| crystal | symmetry | method | result |
|---|---|---|---|
| BaZn4 | I4/mmm | r²SCAN | unscreened Drude plasma energy 4.99 eV; minimum unscreened plasma energy over polarizations 4.42 eV; energy of the lowest-lying plasmon 10.00 eV; plasmonic quality factor −ε_1/ε_2 at 633 nm 0.47; solar absorptivity of the opaque material 33 %; daylight transmittance of a 10 nm film 25 % |
| TiTa6W2 | No. 12 | r²SCAN | unscreened Drude plasma energy 5.52 eV; minimum unscreened plasma energy over polarizations 4.22 eV; energy of the lowest-lying plasmon 21.99 eV; plasmonic quality factor −ε_1/ε_2 at 633 nm 0.15; solar absorptivity of the opaque material 36 %; daylight transmittance of a 10 nm film 29 % |
| SrZn13 | No. 226 | r²SCAN | unscreened Drude plasma energy 3.64 eV; energy of the lowest-lying plasmon 11.64 eV; plasmonic quality factor −ε_1/ε_2 at 633 nm 0.19; solar absorptivity of the opaque material 32 %; daylight transmittance of a 10 nm film 10 %; avg. Im ε_inter for λ from 800 to 2500 nm 54 |
| MgNi2Zn | No. 123 | r²SCAN | unscreened Drude plasma energy 5.05 eV; minimum unscreened plasma energy over polarizations 4.42 eV; energy of the lowest-lying plasmon 12.20 eV; plasmonic quality factor −ε_1/ε_2 at 633 nm 0.62; solar absorptivity of the opaque material 37 %; daylight transmittance of a 10 nm film 36 % |
| CaAu11Sn | No. 12 | r²SCAN | unscreened Drude plasma energy 5.12 eV; minimum unscreened plasma energy over polarizations 4.61 eV; plasmonic quality factor −ε_1/ε_2 at 633 nm 1.2; solar absorptivity of the opaque material 28 %; daylight transmittance of a 10 nm film 36 %; hyperbolic bandwidth 0.00 eV |
| NiAs-type chromium monoselenide | No. 194 | r²SCAN | unscreened Drude plasma energy 2.74 eV; minimum unscreened plasma energy over polarizations 2.21 eV; energy of the lowest-lying plasmon 2.05 eV; spectral width of the transmission window above the plasmon 0.00 eV; plasmonic quality factor −ε_1/ε_2 at 633 nm 0.05; solar absorptivity of the opaque material 54 % |
| TiNiZn | P-62m | r²SCAN | unscreened Drude plasma energy 2.99 eV; minimum unscreened plasma energy over polarizations 2.19 eV; energy of the lowest-lying plasmon 14.60 eV; solar absorptivity of the opaque material 41 %; daylight transmittance of a 10 nm film 17 %; hyperbolic bandwidth 0.00 eV |
| CaIrGe2Si | No. 107 | r²SCAN | unscreened Drude plasma energy 4.50 eV; minimum unscreened plasma energy over polarizations 4.11 eV; energy of the lowest-lying plasmon 17.45 eV; plasmonic quality factor −ε_1/ε_2 at 633 nm 0.60; solar absorptivity of the opaque material 40 %; daylight transmittance of a 10 nm film 31 % |
| CeRh2B2C | No. 139 | r²SCAN | unscreened Drude plasma energy 2.04 eV; energy of the lowest-lying plasmon 15.52 eV; plasmonic quality factor −ε_1/ε_2 at 633 nm 0.00; solar absorptivity of the opaque material 44 %; daylight transmittance of a 10 nm film 23 %; avg. Im ε_inter for λ from 800 to 2500 nm 41 |
| La2Cu7Ga3 | No. 10 | r²SCAN | unscreened Drude plasma energy 4.60 eV; minimum unscreened plasma energy over polarizations 4.16 eV; energy of the lowest-lying plasmon 13.53 eV; plasmonic quality factor −ε_1/ε_2 at 633 nm 0.50; solar absorptivity of the opaque material 36 %; daylight transmittance of a 10 nm film 32 % |
| ZrCrAs | No. 189 | r²SCAN | unscreened Drude plasma energy 1.88 eV; minimum unscreened plasma energy over polarizations 1.42 eV; energy of the lowest-lying plasmon 19.22 eV; solar absorptivity of the opaque material 47 %; daylight transmittance of a 10 nm film 19 %; hyperbolic bandwidth 0.00 eV |
| YSc2Cu4Ge2Si2 | No. 71 | r²SCAN | unscreened Drude plasma energy 3.11 eV; minimum unscreened plasma energy over polarizations 2.41 eV; energy of the lowest-lying plasmon 16.34 eV; solar absorptivity of the opaque material 51 %; daylight transmittance of a 10 nm film 21 %; hyperbolic bandwidth 0.00 eV |
| CrFe5 | No. 65 | r²SCAN | unscreened Drude plasma energy 4.01 eV; minimum unscreened plasma energy over polarizations 3.47 eV; energy of the lowest-lying plasmon 15.86 eV; solar absorptivity of the opaque material 38 %; daylight transmittance of a 10 nm film 15 %; hyperbolic bandwidth 0.00 eV |
| La6Ir4Pd | No. 121 | r²SCAN | unscreened Drude plasma energy 3.04 eV; minimum unscreened plasma energy over polarizations 2.73 eV; energy of the lowest-lying plasmon 11.39 eV; solar absorptivity of the opaque material 46 %; daylight transmittance of a 10 nm film 21 %; hyperbolic bandwidth 0.00 eV |
| YMgRhIn3 | Pmma | r²SCAN | unscreened Drude plasma energy 3.86 eV; minimum unscreened plasma energy over polarizations 3.66 eV; energy of the lowest-lying plasmon 12.71 eV; solar absorptivity of the opaque material 43 %; daylight transmittance of a 10 nm film 17 %; hyperbolic bandwidth 0.00 eV |
| Pd3Au2Bi2 | C2/m | r²SCAN | unscreened Drude plasma energy 5.15 eV; minimum unscreened plasma energy over polarizations 4.00 eV; plasmonic quality factor −ε_1/ε_2 at 633 nm 0.20; solar absorptivity of the opaque material 38 %; daylight transmittance of a 10 nm film 21 %; hyperbolic bandwidth 0.00 eV |